PbB₂SeS₃ in C2 | SCAN (remark: doubtful: it includes the strain energy of another functional's geometry) | alloy formation enthalpy from the I422 parent compounds PbB₂Se₄ and PbB₂S₄: 3.499 meV/atom